Simulation summary

Compound  Symmetry  System  Theory  Remark  Result
anticotunnite Li2O  -  phosphorus on the oxygen site, doped with 6.25% phosphorus  r2SCAN+D3(BJ)  -  net spin magnetisation per cell 1 μB; highest spin moment of any atom 0.329 μB
CuAl2O4  Fd-3m  Na substituting for Cu, 1 in 4  HSE  -  net spin magnetisation per cell 4 μB; highest spin moment of any atom 0.892 μB
FeNiAu2  #99  neutral gold vacancy (next to 8 Au, 1 Fe and 4 Ni), 32 atoms/cell  GGA-PBEsol  doubtful  net spin magnetisation per cell 27.46 μB
Zn2SiO4  I-42d  Pd substituting for Zn, 1 in 12  r2SCAN+rVV10  -  net spin magnetisation per cell 2 μB; highest spin moment of any atom 1.339 μB
InAl3B2As6  #1  silicon on the boron site (site 1 of 2), 1/4 substitution  MS1  doubtful  net spin magnetisation per cell 0.328 μB; highest spin moment of any atom 0.052 μB
ZnCrPO5  #2  neutral zinc vacancy, 32 atoms/cell  r²SCAN  -  net spin magnetisation per cell 0.000 μB; highest spin moment of any atom 2.427 μB
TiCoGe  #157  palladium on the germanium site (next to 3 Co and 6 Ti), 1/9 substitution  r²SCAN  doubtful: the cells may be in different spin or electronic states, so their differences needn't come from the stated change  net spin magnetisation per cell 8.949 μB; highest spin moment of any atom 1.515 μB
Zn4S3Se  #186  bismuth on the selenium site, 1/6 substitution  GGA-PBEsol  doubtful: the moment doesn't fit the electron count, so bands are partly filled on this k-mesh  net spin magnetisation per cell 0.712 μB; highest spin moment of any atom 0.149 μB
BaB2HfO6  #148  bismuth on the hafnium site, 1/4 substitution  GGA-PBEsol  -  net spin magnetisation per cell 0.999 μB; highest spin moment of any atom 0.184 μB
TiTaNiAl5  #123  cadmium on the aluminum site (next to 8 Al and 4 Ta), 1/20 substitution  HSE  doubtful  net spin magnetisation per cell 10.6 μB
NaFeSe2O8  #12  chlorine on the oxygen site (site 3 of 3), 1/24 substitution  DFT-LDA  -  net spin magnetisation per cell 14 μB; highest spin moment of any atom 3.837 μB
wolframite-type ScTaO4  -  molybdenum on the tantalum site, 1/4 substitution  MS1  -  net spin magnetisation per cell 1 μB; highest spin moment of any atom 0.824 μB
PtS  P42/mmc  B substituting for Pt, 1 in 16  GGA-PBEsol  doubtful: the moment doesn't fit the electron count, so bands are partly filled on this k-mesh  net spin magnetisation per cell 0.671 μB; highest spin moment of any atom 0.197 μB
stannite-type Cu2ZnSiTe4  -  titanium on the zinc site, 1/5 substitution  r²SCAN  -  net spin magnetisation per cell 2 μB; highest spin moment of any atom 1.607 μB
Al7PAs6  #160  neutral arsenic vacancy (site 6 of 6), 42 atoms/cell  DFT-LDA  doubtful: the moment doesn't fit the electron count, so bands are partly filled on this k-mesh  net spin magnetisation per cell 0.750 μB; highest spin moment of any atom 0.247 μB
Hg3Zn5S6Se2  #156  neutral mercury vacancy (site 1 of 3), 48 atoms/cell  r2SCAN+rVV10  -  net spin magnetisation per cell 0.001 μB; highest spin moment of any atom 0.000 μB